Simulation summary

Compound, Symmetry, Case, Functional, Remark, ⁷³Ge Fermi contact hyperfine interaction [MHz], Anisotropic ⁷³Ge hyperfine coupling constant b (A∥ = a + 2b) [MHz]
rutile GeO2, -, "Cu dopant on a Ge site, charge 0, spin 3/2, about Cs symmetry, nucleus: Ge with 6 O at 1.82 to 1.97 Å, 2.95 Å from the atom with the most spin", PBEsol on HSE06 geometries, not a gapped ground state in this method; the isotropic part lacks core polarization, 4.47, -0.09
diamond-cubic Ge, -, "vacancy–C defect pair (V_Ge–C_Ge), at the measured lattice, charge -2, spin 1, about Cs symmetry, nucleus: Ge with 3 Ge at 2.49 to 2.52 Å, 4.19 Å from the atom with the most spin, mean of 2 alike", r²SCAN on HSE06 geometries, the isotropic part lacks core polarization, -86.2, -3.39
zinc blende Si0.5Ge0.5, F-43m, "Co in an interstitial position, an ordered alloy, charge 0, spin 3/2, about Td symmetry, nucleus: Ge with 4 Si at 2.40 to 2.41 Å, 4.86 Å from the atom with the most spin, mean of 4 alike", r²SCAN on HSE06 geometries, the isotropic part lacks core polarization, -9.36, -0.18